Computed values

- BaB6 (Pm-3m): RPA@r2SCAN formation energy -0.49 eV/atom; vs lab value: formation enthalpy -79.6 kcal/mol (298 K)
- Ti4MoCo (No. 65): SCAN+rVV10 (remark: doubtful: it includes the strain energy of another functional's geometry) formation energy -0.16 eV/atom